compound & space group & method & computed widest gap near the Fermi level [eV] & computed gap between filled and empty levels [eV] \\
\hline
sinoite (Si$_2$N$_2$O) & - & HSE06 & 6.574 & 6.574 \\
Ga$_2$AlSb$_3$ & No. 25 & LDA & 0.421 & 0.421 \\